First-principles data

TaSiC2 (P3m1) / DFT (PBE) / density of states N(E) averaged over approximately E_F ± 0.4 eV: 0.218 states/eV per atom / isotropic shear modulus μ (Hill approximation): 100.5 GPa / aggregate Young's modulus Y (VRH): 259.3 GPa / second-order elastic constant C11: 372.4 GPa / second-order elastic constant C12: 104.0 GPa / second-order elastic constant C13: 121.4 GPa
CaPbHfTiO6 (P-42c) / DFT (PBE) / density: 7.381 g cm⁻³ / mean nearest-neighbor separation: 2.114 Å / a: 5.598 Å / lattice constant c: 8.179 Å
tetragonal PbO, biaxially strained by -0.5% in the (001) plane / rev-vdW-DF2 / energy relative to the unstrained structure: 0.370 meV/atom / average in-plane stress (tensile positive): -0.532 GPa
Ti3Pt3Ge2Si (I-4m2), biaxially strained by +3% in the (001) plane / DFT (PBE) / volume: 18.1 Å3/atom
Cu2InGaO4 (P-3m1) / DFT (r2SCAN) / theoretical band-gap energy: 0.76 eV
TlAlSe2 (I4/mcm), on the lattice of TlGaSe2 / GW (G₀W₀@PBE) / theoretical band-gap energy: 0.97 eV
Mn3RhN (Pm-3m), pressure: 12 GPa / PET-OMat-S (machine-learned potential) (remark: without LO-TO splitting) / ω_max(Γ): 649 cm⁻¹
ReSSe (P6_3mc) / optB88-vdW / formation energy per atom: -0.26 eV atom⁻¹